- homogeneous gas reaction MoO$_{2}$Cl$_{2}$ + N$_{2}$H$_{4}$ → MoO(NH$_{2}$NH)(OH)Cl$_{2}$ (addition route): ωB97M-V//ωB97X-D3(BJ) (remark: not checked against measurements) enthalpy of reaction at 298 K -45.0 kJ mol⁻¹, Gibbs free energy of reaction at 100 °C and 1 bar 21.3 kJ mol⁻¹, Gibbs free energy of reaction at 200 °C and 1 bar 38.9 kJ mol⁻¹, Gibbs free energy of reaction at 300 °C and 1 bar 56.2 kJ mol⁻¹, Gibbs free energy of reaction at 400 °C and 1 bar 73.2 kJ mol⁻¹
- reaction Co(acac)2* → Co(CH3C(O)CC(CH3)O)(acac)* + H* on Co/Si-terminated CoSi2(110), acac: acetylacetonate: RPBE//rev-vdW-DF2 (remark: this method puts whole depositions too far uphill) ΔE of reaction with adsorbates at infinite separation 0.32 eV
- extra Y atom in amorphous SiO$_{2}$ with one OH group per six Si, Fermi level at mid-gap: HSE06 on r2SCAN geometries (remark: not checked against measurements; the glass is a bond-switching model) q of the most stable charge state 1 e
- amorphous Ga-Zn mixed oxide with a molar Ga-to-Zn ratio of 1:1, Zn atom (bonded to 4 O at 1.96 to 1.99 Å), defect-free, quenched sample 4: HSE06 on r2SCAN geometries (remark: such values missed their lab check; a learned potential made the glass) C_Q(⁶⁷Zn) -8.1 MHz
- fluorinated (110) face of rutile-phase SnO$_{2}$ carrying 9.3 fluorine atoms per square nanometer, reaction Sn(CH3)3* + F* → Sn vacancy + SnF(CH3)3(g) at a top Sn atom (originally bonded to 5 O and 1 F), 1.29 nm² cell: rev-vdW-DF2//r2SCAN+rVV10 (remark: not checked against measurements; a state may be metastable; sensitive to the slab's thickness) E$_{des}$ of the etch product 2.06 eV
- interstitial metal atom, Fe, in a-SiN:H with hydrogen concentration of 20 at.%, charge +1, mean over cells' lowest sites: r²SCAN (remark: this method missed its lab check; the glass is a bond-switching model) minimum interatomic distance to Fe 1.76 angstrom
- reaction Al(CH3CH(CH2)CH3)2* + Ni(tmeda)Cl2* → Al(CH3CH(CH2)CH3)2Cl* + Ni(tmeda)Cl* on Al-terminated Ni2Al3(10-11), tmeda: tetramethylethylenediamine: rev-vdW-DF2 (remark: this method puts whole depositions too far uphill) ΔE of reaction with adsorbates at infinite separation -0.43 eV
- *N$_{2}$O → *N$_{2}$ + *O on N(CH$_{3}$)$_{2}$*-precovered Mo(110), 4.5 N(CH$_{3}$)$_{2}$* nm⁻², 1.12 nm² cell: optB88-vdW//rev-vdW-DF2 (remark: the same calculation in rev-vdW-DF2 missed its lab check on clean surfaces' barriers; an adsorbed state may be short-lived; it may split as it lands; the barrier may be far too high, as the path may not begin at the reactant's lowest pose; the barrier may be far too high, as the top wasn't joined to the reactant; no saddle, as the path falls straight to the products) E$_{max}$(proposed path) − E(adsorbed reactant) 0.28 eV
- free-standing ZrO$_{2}$ slab (parent phase: tetragonal P42/nmc, orientation: (101), cation layers: 6), indexed on a 3.6 × 3.6 × 5.2 Å cell, with 2 H2O taken up on each face, doped with 1 La for Zr and 1 interstitial H per 45 Å² cell, dopants in the second cation layer: LDA on r2SCAN+rVV10 geometries (remark: not checked against measurements; sensitive to the arrangement of H) vacuum-level offset of the doped film minus that of the undoped film (dopant-side face relative to the opposite face) 0.07 eV
- TiSi [Pnma], V on Si's site: r²SCAN (remark: not checked against measurements) dissolution energy of V with elemental bulk V and Si as reference states 2.55 eV
- amorphous In-Zn mixed oxide with a molar In-to-Zn ratio of 1:5, O atom (bonded to 2 In and 1 Zn; to 3 In and 1 Zn without the defect; 2.39 Å from the defect) at an O vacancy (charge +2; the missing O was bonded to 3 In and 1 Zn; nearest metals In at 2.3 Å, In at 2.4 Å, In at 2.7 Å, Zn at 2.8 Å and Zn at 3.2 Å): r²SCAN (remark: not checked against measurements; a learned potential made the glass; without the cell's charged background, about 0.2 eV higher per unit of positive charge; with the core hole its sign may differ) initial-state O 1s core-level shift (CLS) from the mean O binding energy in the defect-free film 0.51 eV, defect-induced initial-state shift in the O 1s binding energy of the same atom 0.56 eV
- MgO, Al$_\text{Mg}$-Ti$_\text{Mg}$ associate, charge +1, spin 1, about C2v symmetry, nucleus: O with 5 Mg at 2.08 to 2.12 Å and 1 Ti at 2.14 Å, 2.14 Å from the atom with the most spin, mean of 2 alike: HSE ¹⁷O HFC principal value A$_{ii}$ (lowest in magnitude) 1.53 MHz, intermediate-magnitude principal value of the ¹⁷O hyperfine tensor 2.36 MHz, ¹⁷O principal hyperfine coupling constant (largest in magnitude) -3.53 MHz, A$_{iso}$^core(¹⁷O) 0.66 MHz
- IrSi [#62], interstitial Zn (Zn$_\text{i}$) diffusion, axes b < a < c: optB86b-vdW on r2SCAN geometries (remark: not checked against measurements) migration energy along [010] 0.37 eV, migration barrier within the (100) plane 0.85 eV, migration barrier in all three dimensions 1.20 eV, dissolution energy of Zn at the rate-limiting saddle point (reference: bulk zinc) 2.42 eV
- cyclo[CH(O)CHCHCH$_{2}$CHCH]* + * → cyclo[CH(O)CHCHCHCHCH]* + H* over Ir(100): optB88-vdW//rev-vdW-DF2 (remark: the same calculation in rev-vdW-DF2 missed its lab check) activation energy from the adsorbed reactant 0.72 eV
- solid Al2(OSiMe3)2Cl4, molecular crystal, space group P21/c, 2 formula units per primitive cell: PBE0-D4//rev-vdW-DF2 (remark: the same calculation in rev-vdW-DF2 missed its lab check on differences between like compounds; melting and decomposition are ignored; this method overstates metal-organics' vapor pressures, on average over tenfold) log10(p$_{vap}$/Pa) at 25 °C -0.6, log10(p$_{vap}$/Pa) at 50 °C 0.8
- amorphous phase of InGaZnO$_{4}$ (3 K/ps quench), O atom (neighbours Zn at 1.96 Å (which has 4 O), In at 2.10 Å (6 O), Zn at 2.14 Å (4 O), In at 2.20 Å (5 O)), defect-free, quenched sample 6: HSE06 ΔSCF on r2SCAN geometries (remark: not checked against measurements; a learned potential made the glass) O 1s core-level binding energy shift relative to the O average in the defect-free film -0.59 eV
- Ga3AlP4 [P-43m], N on P's site, an ordered alloy, with the pure elements as reservoirs: r2SCAN with HSE06 band edges (remark: not checked against measurements) energy of defect formation with the Fermi level at the gap centre 0.82 eV, lowest-formation-energy charge state at midgap 0.00 e
- solid Mn(hmds)2(thf)2, molecular crystal, space group P21/c, 4 formula units per primitive cell: PBE0-D4//rev-vdW-DF2 (remark: the same calculation in rev-vdW-DF2 missed its lab check on differences between like compounds) ΔE$_{sub}$ (static, no vibrations) 132.2 kJ mol⁻¹, latent heat of sublimation at 298 K, estimated by subtracting 2RT from the static energy 127.3 kJ mol⁻¹, D4 vdW part of the vibrationless sublimation energy 147.1 kJ mol⁻¹
- amorphous In-Ga-Zn-O (In:Ga:Zn = 2:3:1), O atom (bonded to 3 In and 1 Zn; 3.93 Å from the defect) at an O vacancy holding one H (charge +1; as H on metal; the missing O was bonded to 1 In, 1 Ga and 1 Zn; nearest metals In at 1.7 Å, Zn at 2.1 Å, Ga at 2.4 Å, In at 3.2 Å and In at 3.4 Å): LAK on r2SCAN geometries (remark: such values missed their lab check; a learned potential made the glass; includes a lasting rearrangement of the glass) oxygen-17 quadrupolar coupling C_Q -3.73 MHz
- rhodium (100) surface, bare before adsorption, with 10.5 × 10¹⁴ I atoms/cm² adsorbed, removal of one surface atom as RhI4(g), 1.15 nm² cell: rev-vdW-DF2//r2SCAN+rVV10 (remark: not checked against measurements; a rebuilt layer, which a real surface needn't reach; an upper bound; r2SCAN+rVV10's magnetism here may be an artefact) lowest removal energy found among the sites, with any ligands supplied by the surface 2.52 eV
- densified amorphous SiO2, reaction Si-O + H2 → Si-H + H-O of one molecule with one Si-O bond, at one 1.65 Å bond picked for a low transition state, with the attacked Si bonded to 4 O, and the leaving O to 2 Si at an angle of 123° to the bond: r2SCAN on r2SCAN+rVV10 geometries (remark: not checked against measurements; the glass is a bond-switching model) initial-state energy (molecule next to the bond) referenced to the free gas and the bare glass 0.16 eV
- amorphous In-Ga-Zn oxide (In:Ga:Zn = 10:1:1), O atom (bonded to 4 In; 2.78 Å from the defect) at two interstitial H from a split H2 (charge 0; as one H on metal and a hydroxyl; the metals nearest to either H are In at 1.9 Å, In at 2.0 Å, In at 2.5 Å, In at 2.6 Å and In at 2.7 Å): r²SCAN (remark: not checked against measurements; a learned potential made the glass; with the core hole its sign may differ) initial-state O 1s core-level shift (CLS) from the mean O binding energy in the defect-free film 0.36 eV, defect-induced initial-state shift in the O 1s binding energy of the same atom -0.07 eV
- perovskite BaZrO$_{3}$ with 1 Zr substituting for Ba and 1 Ba vacancy per 8 formula units, lowest arrangement found, stress-free, space group Pmm2: r2SCAN+rVV10 (remark: not checked against measurements) effective number of neighbours coordinating zirconium 5.9, largest deviation of Zr from its ideal lattice site 0.74 angstrom, largest deviation of O from its ideal lattice site 0.72 angstrom
- thermal ALD cycle Ni(CO)₄ → purge → AlCl₃ → purge → H₂ → purge for NiAl on the Al/Ni-terminated (110) surface of NiAl, doses: 10 Pa for 2 s then 100 Pa for 10 s then 100 Pa for 10 s, with 5 s purges: a mean-field microkinetic model on rev-vdW-DF2 (worse than guessing on published processes) (remark: this model missed its lab check; growth from the precursor alone may be false; the model has no sink for the precursor's carbon, so any that stays limits growth; unlimited, CVD-like growth from an endless supply of gas, off the film's composition, with solid Al2O3 favoured) net Al GPC at 400 °C 2.8 atoms/nm², net Ni GPC at 400 °C 160000 atoms/nm²